DFT results

Na4CeNp3N8 in R-3m
functional: r²SCAN
Np-projected spin moment magnitude from a calculation with spin-orbit coupling: 1.55 μ_B
N-projected spin moment magnitude from a calculation with spin-orbit coupling: 0.12 μ_B
total spin moment (SOC included): 4.62 μB per formula unit

Cs2OsBrCl5 in I4mm
functional: r2SCAN+rVV10
Os-projected spin moment magnitude from a calculation with spin-orbit coupling: 1.12 μ_B